Simulation summary

methyl-terminated amorphous SiO$_2$ with residual OH (2.8 Si-CH$_3$ and 1.4 OH per nm²), a model of SiOCH, reaction O-H* + benzaldehyde → O-(benzaldehyde·H)*, 1.45 nm² cell
functional: ωB97M-V//r²SCAN+rVV10
remark: r2SCAN+rVV10 missed its lab check on barriers; a lower, reacted state exists; one patch of a glass that a learned potential made; the slab may have a lower form
E$_a$ from the adsorbed state: 1.74 eV

β-Si$_3$N$_4$(0001) with 6.0 OH/nm² and 6.0 NH/nm², reaction Ru(cymene)(chd) → Ru(cymene)* + chd (Ru(cymene)(chd) = (1,3-cyclohexadiene)(p-cymene)ruthenium), 1.50 nm² cell
functional: HSE06-D3(BJ)//r²SCAN+rVV10
remark: r2SCAN+rVV10 missed its lab check on barriers; a lower path may exist; from a constrained structure, not a true saddle; the slab has a lower form
E$_a$ from the adsorbed state: 3.22 eV
apparent barrier (transition state vs. separated reactants): 2.30 eV

Si(110):H (1 H per top Si), etch step H2O2(g) → H2O (near the surface, with no covalent bond to it) + O (on the site's own Si and its neighbour Si), with the surface's Si-Si (the named bond) parted (the first reaction of H2O2 near the Si-Si chain bond of (*Si)(*SiH)SiF2; once the site has reacted with 1 HF), 1.25 nm² cell
functional: r²SCAN+rVV10
remark: this method missed its lab check on barriers; another bond may react more easily
energy barrier from the adsorbed reactants to the transition state: 0.27 eV
E(TS) − E(separated reactants): -0.08 eV
backward barrier: 5.54 eV

pristine TiN(100), reaction Mo(PhEt)2 → C16H19Mo* + H* (by C-H scission, on the surface's metal atoms; Mo(PhEt)2 = bis(ethylbenzene)molybdenum) at a full inhibitor layer of aniline (bound by aniline → C6H6N* + ½ H2; 4.5 per nm²), less one molecule per cell,, 1.78 nm² cell
functional: optB88-vdW//r²SCAN+rVV10
remark: not checked against measurements; other bonds change too
E$_a$ from the adsorbed state: 1.80 eV

organosilicate glass (SiCOH) with two methyl groups to three Si (modelled as Si27C18O45H54), reaction Si-CH3 + H2 → Si-H + CH4 of one molecule with one Si-CH3 bond, at the bond with the lowest transition state found
functional: r²SCAN on r²SCAN+rVV10 geometries
remark: barely checked against measurements; the glass is a bond-switching model; probably about 0.2 eV too low, to judge by coupled cluster on molecules
E$_{TS}$ − E(lowest state of the molecule beside the bond): 2.87 eV

clean (110) facet of Mo, reaction PhNMe2 → C8H10N* + H* (by C-H scission; PhNMe2 = N,N-dimethylaniline), 1.12 nm² cell
functional: RPBE//r²SCAN+rVV10
remark: r2SCAN+rVV10 missed its lab check on barriers
E$_a$ from the adsorbed state: 1.01 eV
apparent barrier (transition state vs. separated reactants): 0.05 eV

fluorinated anatase TiO2(101), with 5.2 terminal F and 5.2 bridging F per nm², etch step *TiF2 + *O + HF(g) + H2O(g) → *TiF2-F + *O-H + H2O(g) (HF splitting its H-F bond over TiF2 and O, with H2O as the proton's relay), 1.16 nm² cell
functional: rev-vdW-DF2//r²SCAN+rVV10
remark: not checked against measurements; a higher saddle may lie on the way; the saddle covers only a later part of the step
intrinsic activation energy (relative to the adsorbed reactant): 0.75 eV
energy of the transition state relative to the isolated reactants: 0.00 eV
effective barrier including desorption, defined as the largest rise from any state to a later state: 1.39 eV

amorphous HfO$_2$ film surface carrying 6.7 fluorine atoms per nm², ligand transfer F* + HI → I* + HF, which hands I to a top Hf atom (originally bonded to 5 F and 1 O), 1.19 nm² cell
functional: HSE06-D3(BJ)//r²SCAN+rVV10
remark: r2SCAN+rVV10 missed its lab check on barriers; one patch of a glass that a learned potential made; the barrier may be largely the molecule's release from another site; the products lie above the transition state; the saddle covers only part of the step; the surface is metastable, as it has a lower form
intrinsic activation energy (relative to the adsorbed reactant): 0.77 eV
energy of the transition state relative to the isolated reactants: 0.06 eV
effective barrier including desorption, defined as the largest rise from any state to a later state: 0.77 eV

fluorine-passivated wurtzite ZnO(10-10) with 11.9 fluorine atoms per nm², ligand transfer F* + SiHCl(CH3)2 → H* + SiFCl(CH3)2, which hands H to a top Zn atom (originally bonded to 4 F and 1 O), 1.34 nm² cell
functional: HSE06-D3(BJ)//r²SCAN+rVV10
remark: r2SCAN+rVV10 missed its lab check on barriers; other bonds change too; the surface is metastable, as it has a lower form
intrinsic activation energy (relative to the adsorbed reactant): 0.61 eV
energy of the transition state relative to the isolated reactants: 0.00 eV
reverse barrier height referenced to the adsorbed products: 0.87 eV
effective barrier including desorption, defined as the largest rise from any state to a later state: 0.83 eV

AlN(000-1):H, reaction H* + H* → H2(g) (recombinative desorption) at two neighbouring top atoms (N-H and N-H), H on three top atoms in four, 1.00 nm² cell
functional: RPBE//r²SCAN+rVV10
remark: r2SCAN+rVV10 missed its lab check on barriers; a spin crossing wasn't calculated; its electronic state is in doubt; the path was followed in a higher electronic state
activation energy: 5.13 eV
E$_b$,rev referenced to the adsorbed products: 0.58 eV

otherwise clean Si(001)-2×1 with one Sn atom at the nearest like top-layer site not bonded to the site, reaction H* + H* → H2(g) (recombinative desorption) at neighbouring atoms of two dimers in one row (Si-H and Si-H), 2.36 nm² cell
functional: rev-vdW-DF2//r²SCAN+rVV10
remark: r2SCAN+rVV10 missed its lab check on barriers; a bare dimer is flat rather than buckled in some state
activation energy: 1.99 eV
E$_b$,rev referenced to the adsorbed products: 0.04 eV

dimerized Ge(100)-(2×1) with one terminal Ge-H bond per dimer atom, etch step (*Ge)2(*GeH)GeH + MeOH(g) → (*Ge)2(*GeH)Ge(OCH3) + H2(g) (MeOH replacing H), 1.28 nm² cell
functional: HSE06-D3(BJ)//r²SCAN+rVV10
remark: r2SCAN+rVV10 missed its lab check on barriers
energy barrier from the adsorbed reactants to the transition state: 1.77 eV
E(TS) − E(separated reactants): 1.47 eV
reverse activation barrier with respect to the adsorbed final state: 1.63 eV
overall reaction barrier, taken as the greatest climb from any state to a later one on the energy profile including desorption: 1.77 eV

a-Si$_2$N$_2$O surface with 1.7 NH$_2$ nm⁻², 3.4 OH nm⁻² and 3.4 NH nm⁻², reaction N-H* + MoF6 → N-MoF5* + HF, 1.18 nm² cell
functional: optB88-vdW//r²SCAN+rVV10
remark: r2SCAN+rVV10 missed its lab check on barriers; includes a surface proton's move; its edge-sharing tetrahedra may be unusually reactive; one patch of a glass that a learned potential made; the slab has a lower form
E$_a$ from the adsorbed state: 1.15 eV

OH-terminated amorphous Ta$_2$O$_5$ (4.7 OH nm⁻²), reaction O-H* + RuCpEt(CO)2 → O-Ru(C5H5)(CO)2* + C2H6 (RuCpEt(CO)2 = dicarbonyl(cyclopentadienyl)(ethyl)ruthenium), 1.27 nm² cell
functional: ωB97M-V//r²SCAN+rVV10
remark: r2SCAN+rVV10 missed its lab check on barriers; one patch of a glass that a learned potential made; the slab has a lower form
E$_a$ from the adsorbed state: 1.19 eV
apparent barrier (transition state vs. separated reactants): -0.01 eV

adsorbate-free Ge(001)-(2×1), reaction GeH4(g) → GeH3* + H* (dissociative adsorption; GeH3 goes to the Ge atom and H to the Si atom) at the two atoms of one dimer (bare Ge and bare Si), 2.56 nm² cell
functional: HSE06-D3(BJ)//r²SCAN+rVV10
remark: r2SCAN+rVV10 missed its lab check on barriers
activation barrier from the adsorbed state: 0.53 eV
apparent activation energy (TS relative to the separated reactants): -0.02 eV
reverse activation barrier E$_a$(rev): 2.00 eV
overall barrier height, largest energy difference between any state and a later, higher one: 0.53 eV

clean AlAs (110), reaction Al(CH3)3(g) → Al(CH3)2* + CH3* (dissociative adsorption; Al(CH3)2 goes to the As atom and CH3 to the Al atom) at two bonded surface atoms (bare Al and bare As), 1.36 nm² cell
functional: rev-vdW-DF2//r²SCAN+rVV10
remark: r2SCAN+rVV10 missed its lab check on barriers
activation barrier from the adsorbed state: 0.16 eV
apparent activation energy (TS relative to the separated reactants): -1.12 eV
reverse activation barrier E$_a$(rev): 0.27 eV
overall barrier height, largest energy difference between any state and a later, higher one: 0.16 eV